Computed values

AsNa3 in P63/mmc; HSE06 + SOC; undoped carriers of each sign (600 K): 3.3e+16 per cm³; undoped carriers of each sign (900 K): 6e+17 per cm³
Er2O9Se3 in P-1; DFT (r2SCAN) (remark: 4f levels left out); energy above hull: 0.0 meV/atom; density: 5.70 g/cm³
KH4C2PO6 in P21, electrons; r2SCAN + SOC (remark: The electrons are so heavy that they may hop rather than move in bands, which the calculation assumes); Seebeck coefficient at 300 K (doping 1e+18 per cm³): -760 μV/K; Seebeck coefficient at 300 K (doping 1e+19 per cm³): -562 μV/K; Seebeck coefficient at 300 K (doping 1e+20 per cm³): -364 μV/K; Seebeck coefficient at 300 K (doping 1e+21 per cm³): -170 μV/K
BMg2N3Zn in P63/mmc; DFT (r2SCAN); electronic permittivity: 4.40; ionic permittivity: 3.98; refractive index: 2.10; birefringence: 0.027; reflectance below the gap: 0.126; electronic polarisability: 10.7 Å³ per formula unit
Cd4MgSe5 in I-4; r2SCAN + SOC; undoped carriers of each sign (900 K): 5.4e+15 per cm³
Ba3CaGe2 in Ibam, p-type transport; r2SCAN + SOC (remark: The undoped crystal's own electrons and holes change the coefficient by 10 μV/K or more up to 10¹⁸ per cm³ at 300 K, up to 10¹⁹ at 600 K and up to 10²⁰ at 900 K, and the second set's often at heavier doping and lower temperature too. Those values, of which some even have their sign reversed, hang on the gap, and on giving electrons and holes the same relaxation time. r2SCAN usually makes a gap too narrow. HSE06 gives these bands a gap of 0.33 eV); Seebeck coefficient at 600 K (doping 1e+18 per cm³): -36 μV/K; Seebeck coefficient at 600 K (doping 1e+19 per cm³): 179 μV/K; Seebeck coefficient at 600 K (doping 1e+20 per cm³): 187 μV/K; Seebeck coefficient at 600 K (doping 1e+21 per cm³): 59 μV/K
SrYCuSe3 in Cmcm, holes; r2SCAN + SOC; Seebeck coefficient at 600 K (doping 1e+18 per cm³): 612 μV/K; Seebeck coefficient at 600 K (doping 1e+19 per cm³): 416 μV/K; Seebeck coefficient at 600 K (doping 1e+20 per cm³): 233 μV/K; Seebeck coefficient at 600 K (doping 1e+21 per cm³): 95 μV/K
double perovskite Ca2FeO6Sb, for T = 600 K; r2SCAN+U; lattice thermal conductivity: 3.3 W/(m K); isotopically pure lattice thermal conductivity: 3.3 W/(m K); lattice thermal conductivity in 100 nm grains: 2.8 W/(m K); lattice thermal diffusivity: 1.0 mm²/s; isochoric heat capacity: 3.31 MJ/(m³ K); heat capacity weighted anharmonic linewidth percent of frequency: 4.7
P2S6Te in R3; r2SCAN+rVV10 and r2SCAN; mean longitudinal polar phonon: 28 meV
InGa7O12 in P-1; DFT (r2SCAN); isochoric specific heat at 298 K: 0.464 J/(g K)
CsMoN3O11 in C2; DFT (r2SCAN); strongest Raman line: 91 cm-1; strongest Raman line percent of area: 8; strongest Raman line efficiency: 59 ×10⁻⁹ per cm per sr; total Raman efficiency: 700 ×10⁻⁹ per cm per sr; mean electronic permittivity: 2.50
BiSc(BO3)2 in R-3, electrons; HSE06 + SOC; Seebeck coefficient at 900 K (doping 1e+18 per cm³): -788 μV/K; Seebeck coefficient at 900 K (doping 1e+19 per cm³): -590 μV/K; Seebeck coefficient at 900 K (doping 1e+20 per cm³): -392 μV/K; Seebeck coefficient at 900 K (doping 1e+21 per cm³): -196 μV/K